Calculated properties

We ran r2SCAN on a (110)-oriented Al₅In surface in No. 123 (8.3 Å film) and found that its specific surface energy is 0.8 J m-2.

Experiment gives Ag (Fm-3m) a mean surface energy of 1.14 J/m² (crystal-vapour). When a (311)-oriented face-centered cubic Ag surface (9.8 Å film) is calculated with mBEEF (remark: doubtful: it includes the strain energy of another functional's geometry), the specific surface energy is 0.8 J m-2.

When a (110)-oriented As₅Sc₄Ti surface in No. 87 (11.9 Å film) is calculated with HSE06 (remark: doubtful: it includes the strain energy of another functional's geometry), the specific surface energy is 1.1 J m-2.

When the (100) surface of TiTa2Nb2 in C2/m (6.7 Å film) is calculated with r2SCAN, the specific surface energy is 2.9 J m-2.

We ran r2SCAN on a (001)-oriented scheelite-type LuO₄P surface (11.0 Å film) and found that its specific surface energy is 0.9 J m-2.

When a (100)-oriented GaIr₂SiY surface in No. 129 (10.2 Å film) is calculated with r2SCAN+SOC, the specific surface energy is 1.8 J m-2.

When a (010)-oriented Co₄NiRu surface in No. 38 (3.8 Å film) is calculated with HSE06 (remark: doubtful: it includes the strain energy of another functional's geometry), the specific surface energy is 1.8 J m-2.

When the (110) surface of Zr2N2O in C2/m (11.7 Å film) is calculated with PBEsol, the specific surface energy is 1.9 J m-2.